Computed values

PBEsol predicts that germanium in an interstitial position in rhombohedral perovskite lanthanum aluminum oxide (at the energy minimum of the migration path) (remark: rough, as the host's stress is far from linear; depends on the cell's size; a rival form or path lies close; not checked against measurements) has a relaxation volume (charge 0) of 26.1 Å³.

r2SCAN gives the complex formed by sulfur incorporated on the oxygen sublattice and sulfur incorporated on the oxygen sublattice in wurtzite zinc monoxide [P6$_{3}$mc] (most stable geometry for each charge state) (remark: the pair may not be bound; not checked against measurements) a relaxation volume (charge 0) of 23.7 Å³, a slope of the formation energy with tensile biaxial strain in the (001) plane (charge 0) of -206 meV/% and a slope of the formation energy with tensile strain under uniaxial stress along [100] (charge 0) of -54 meV/%.

DD-r2SCAN predicts that the complex formed by beryllium incorporated on the silicon sublattice and vanadium incorporated on the silicon sublattice in 4H-carborundum (most stable geometry for each charge state) (remark: not checked against measurements) has a relaxation volume (charge -2, Fermi level at the valence band top) of 3.2 Å³, a relaxation volume (charge -2, Fermi level at the conduction band bottom) of 2.2 Å³, a slope of the formation energy with tensile biaxial strain in the (001) plane (charge -2, Fermi level at the valence band top) of -82 meV/%, a slope of the formation energy with tensile strain under uniaxial stress along [100] (charge -2, Fermi level at the valence band top, minimum over orientations) of -37 meV/% and a slope of the formation energy with tensile strain under uniaxial stress along [100] (charge -2, Fermi level at the valence band top, maximum over orientations) of -30 meV/%.

r2SCAN predicts that the complex formed by carbon incorporated on the silicon sublattice and sodium in an interstitial position in alpha-quartz silicon(IV) oxide [P3$_{2}$21] (most stable geometry for each charge state) (remark: the pair may not be bound; not checked against measurements) has a relaxation volume (charge +2, Fermi level at the valence band top) of -0.3 Å³ and a relaxation volume (charge +2, Fermi level at the conduction band bottom) of 29.5 Å³.